First-principles data

gaseous HfH(vinyl)3, name: hydridotrivinylhafnium / ωB97M-V without VV10//ωB97X-D3(BJ) (remark: not checked against measurements) / mean static electronic polarisability 17.2 Å3
gaseous AlHF, name: fluorohydridoaluminium / ωB97M-V without VV10//ωB97X-D3(BJ) (remark: not checked against measurements) / mean static electronic polarisability 5.53 Å3
gaseous Rh(Me-amd)(CO), name: carbonyl(N,N'-dimethylacetamidinato)rhodium / ωB97M-V without VV10//ωB97X-D3(BJ) (remark: not checked against measurements) / mean static electronic polarisability 17.6 Å3
gaseous Mn(OAc)2, name: bis(acetato)manganese / ωB97M-V without VV10//ωB97X-D3(BJ) (remark: not checked against measurements) / mean static electronic polarisability 12.3 Å3
gaseous HfCp2, name: bis(cyclopentadienyl)hafnium / ωB97M-V without VV10//ωB97X-D3(BJ) (remark: not checked against measurements; a ground state's spin is unsure) / mean static electronic polarisability 23.3 Å3
gaseous NbF5, name: niobium pentafluoride / ωB97M-V without VV10//ωB97X-D3(BJ) (remark: not checked against measurements) / mean static electronic polarisability 6.06 Å3
gaseous WO2(OMe)2, name: dimethoxodioxotungsten / ωB97M-V without VV10//ωB97X-D3(BJ) (remark: not checked against measurements) / mean static electronic polarisability 11.8 Å3
gaseous ZrBr2, name: zirconium dibromide / ωB97M-V without VV10//ωB97X-D3(BJ) (remark: not checked against measurements) / mean static electronic polarisability 15.8 Å3
gaseous ZrCp2Cl2, name: dichlorobis(cyclopentadienyl)zirconium / ωB97M-V without VV10//ωB97X-D3(BJ) (remark: not checked against measurements) / mean static electronic polarisability 24.8 Å3
gaseous BMe3, name: trimethylborane / ωB97M-V without VV10//ωB97X-D3(BJ) (remark: not checked against measurements) / mean static electronic polarisability 8.11 Å3
gaseous GeMe3(acac), name: (acetylacetonato)trimethylgermane / ωB97M-V without VV10//ωB97X-D3(BJ) (remark: not checked against measurements) / mean static electronic polarisability 20.6 Å3
gaseous SiCl3(NH3), name: amminetrichlorosilicon / ωB97M-V without VV10//ωB97X-D3(BJ) (remark: not checked against measurements) / mean static electronic polarisability 13.0 Å3
gaseous Si(OEt)3, name: triethoxosilicon / ωB97M-V without VV10//ωB97X-D3(BJ) (remark: not checked against measurements) / mean static electronic polarisability 17.6 Å3
gaseous HfOBr2, name: dibromooxohafnium / ωB97M-V without VV10//ωB97X-D3(BJ) (remark: not checked against measurements) / mean static electronic polarisability 12.3 Å3
gaseous FeI2(CO), name: carbonyldiiodoiron / ωB97M-V without VV10//ωB97X-D3(BJ) (remark: not checked against measurements) / mean static electronic polarisability 17.5 Å3
gaseous GeH2FCl, name: chlorofluorogermane / ωB97M-V without VV10//ωB97X-D3(BJ) (remark: not checked against measurements) / mean static electronic polarisability 6.60 Å3